monoclinic HfO2 [P21/c], interstitial Fe, charge -1, spin 1/2, about C1 symmetry, nucleus: Hf with 7 O at 2.10 to 2.26 Å and 1 Fe at 2.70 Å, 2.7 Å from the atom with the most spin by hybrid DFT (HSE06) (remark: hardly checked against measurements for such a metal; the orbital term is left out, and may be large; the isotropic part lacks core polarization) -> isotropic hyperfine coupling constant of ¹⁷⁷Hf -5.49 MHz, ¹⁷⁷Hf anisotropic hyperfine parameter b (A∥ = a + 2b) -3.85 MHz